DFT results

With r²SCAN+rVV10 and r²SCAN, we obtain for W3MoS8 in P-6m2 a peak center of the strongest Raman line of 356 cm-1, a Raman peak area percent (strongest line) of 39, a scattering efficiency of the strongest Raman line of 1500 ×10⁻⁹ per cm per sr, a Raman scattering efficiency integrated over the whole spectrum of 3700 ×10⁻⁹ per cm per sr and an average electronic contribution to the dielectric constant of 10.92.
With r²SCAN+rVV10, we obtain for Ba5Bi2OTe in P4/mmm, tetragonal (remark: has imaginary modes) a min. phonon freq. (imag. as negative) of -34 cm-1, a maximum phonon frequency of 366 cm-1 and a highest zone-centre LO frequency of 254 cm-1.
Calculations on Sr2RuH6 in Fm-3m with r2SCAN meta-GGA yield a one-dimensional rms displacement of Sr atoms at 0 K of 0.042 angstrom, a one-dimensional rms displacement of Ru atoms at 0 K of 0.036 angstrom and a one-dimensional rms displacement of H atoms at 0 K of 0.140 angstrom.
With r²SCAN+U and HSE06, we obtain for Zn3CoAl8O16 in P-4m2, tetragonal a maximum longitudinal piezoelectric modulus e of 0.01 C/m², a maximum longitudinal piezoelectric strain constant of 0.0 pC/N, a highest piezoelectric d constant for shear deformation of 0.1 pC/N, a magnitude of the hydrostatic piezoelectric coefficient dh of 0.0 pC/N, a largest longitudinal open-circuit electric field per unit uniaxial stress of 0.7 mV m/N and a maximum piezoelectric coupling k² for the thickness mode of 0.0 %.
With HSE06 + spin-orbit coupling, we obtain for electron transport in C12H2AgBr2N4 in P-1, triclinic a Seebeck coefficient at 900 K and a carrier concentration of 1e+18 cm⁻³ of 41 μV K⁻¹, a Seebeck coefficient at 900 K and a carrier concentration of 1e+19 cm⁻³ of -21 μV K⁻¹, a Seebeck coefficient at 900 K and a carrier concentration of 1e+20 cm⁻³ of -235 μV K⁻¹ and a Seebeck coefficient at 900 K and a carrier concentration of 1e+21 cm⁻³ of -72 μV K⁻¹.
With HSE06 + spin-orbit coupling, we obtain for electrons in InN in F-43m a Seebeck coefficient at 300 K and a carrier concentration of 1e+18 cm⁻³ of -138 μV K⁻¹ and a Seebeck coefficient at 300 K and a carrier concentration of 1e+19 cm⁻³ of -45 μV K⁻¹.
Calculations on electron transport in AgAlO2 in P63/mmc, hexagonal with r²SCAN + spin-orbit coupling yield a maximum power factor per unit relaxation time (PF/τ) at 300 K of 4.2 ×10¹⁰ W/(m K² s), a maximum power factor per unit relaxation time (PF/τ) at 600 K of 12 ×10¹⁰ W/(m K² s) and a maximum power factor per unit relaxation time (PF/τ) at 900 K of 20 ×10¹⁰ W/(m K² s).
Calculations on Gd11Y5O24 in C2, monoclinic with r²SCAN and HSE06 (remark: signs depend on the cell's orientation) yield a piezoelectric matrix element d14 (strain-charge form) of 0.0 pC/N, a piezoelectric matrix element d16 (strain-charge form) of 0.1 pC/N, a piezoelectric matrix element d21 (strain-charge form) of 0.0 pC/N, a piezoelectric matrix element d22 (strain-charge form) of 0.1 pC/N, a piezoelectric matrix element d23 (strain-charge form) of 0.0 pC/N and a piezoelectric matrix element d25 (strain-charge form) of 0.0 pC/N.